DFT results

Compound & Symmetry & System & Theory & Remark & Result \\
\hline
TiSiC2 & P3m1, #156 & In on the Ti site (In_Ti) (site 3 of 3), 1 in 9 & DFT-PBEsol & doubtful & ΔE_sub 3.18 eV \\
GeSn2N4 & P21/m, #11 & - & DFT-PBEsol & doubtful & formation energy per atom 0.13 eV/atom \\
InAs & - & (110)-oriented film, about 9 Å thick, with Sb for the outermost As & DFT-PBE & - & E_vac − E_CBM 3.79 eV \\
YScInN3 & P21/m & O substituting for N (next to 3 In, 1 Sc and 2 Y), 1 in 12 & LAK & - & calculated largest gap near EF 1.630 eV; calculated E_gap (HOMO-LUMO) 0.000 eV \\
(11-20) Al3P2As surface & P3m1, #156 & 5.9 Å film & DFT-HSE06 & - & E_vac − E_CBM 4.98 eV \\
(11-20) ordered PbTe0.5S0.5 surface & R-3m, #166 & 4.4 Å film & DFT-r2SCAN & - & average nearest-neighbor distance 2.795 Å; slab thickness d between the centres of the outermost atoms 2.225 Å; closest atom–atom distance 2.711 Å \\
CdI2-type SnSe2 & - & ultrathin sheet, 2 layers & PBE+D3 & - & cleavage energy Ecl 0.33 J/m^2 \\
ordered WSe0.25Te1.75 & Pm, #6 & - & HSE03 & - & calculated largest gap near EF 1.046 eV; calculated E_gap (HOMO-LUMO) 1.046 eV \\
MgTaVO6 & Amm2 & - & DFT-PBEsol & - & compression modulus 63 GPa \\
BiBr3 & C2/m, #12 & ultrathin sheet, 2 layers & DFT (LDA) & - & valence band maximum below the vacuum level 6.98 eV \\
RuO2 & P42/mnm & (001) surface, 7.7 Å film & DFT-PBEsol & - & average nearest-neighbor distance 1.880 Å; slab thickness d between the centres of the outermost atoms 6.016 Å; closest atom–atom distance 1.827 Å \\
In4Ga2As3P3 & P1, #1 & - & DFT-r2SCAN & - & mean interatomic distance between arsenic and its 4 nearest neighbouring atoms 2.577 Å \\
PbSiCTe & R3m, #160 & ultrathin sheet, 1 layer & DFT (LDA) & doubtful & E_vac − E_CBM 4.02 eV \\
full-Heusler TaFe2Al & Fm-3m, #225 & Co on the Fe site (Co_Fe), 1 in 16 & DFT-PBEsol & doubtful: the moment doesn't fit the electron count, so bands are partly filled on this k-mesh & calculated E_gap (HOMO-LUMO) 0.000 eV \\
(11-20) RbBa2PCl2 surface & P-6m2, #187 & 4.5 Å film & DFT-PBE & doubtful: it includes the strain energy of another functional's geometry & specific surface energy 0.33 J/m^2 \\
(110) body-centered cubic Mo surface & - & 13.4 Å film & DFT-PBEsol & - & DOS within ~0.2 eV of EF 0.829 states/eV per atom \\